Computed values

compound  system  functional  remark  equilibrium length of the product's new Si-F bond [Å]  equilibrium length of the product's new O-H bond [Å]
amorphous SiO2 with 1.4 free OH per nm²  etch step (*O)3Si(OH) + HF(g) + HF(g) → (*O)2SiF(OH) + *OH + HF(g) (HF breaking the Si-O back bond, with a second HF as the proton's relay), at the Si that starts bonded to O at 1.62, O at 1.64, O at 1.64 and O at 1.66 Å, whose 1.66 Å bond breaks, 1.45 nm² cell  r2SCAN+rVV10  one patch of a glass that a learned potential made; one site of one small amorphous model; other bonds change too; the surface is metastable, as it has a lower form  1.59  0.96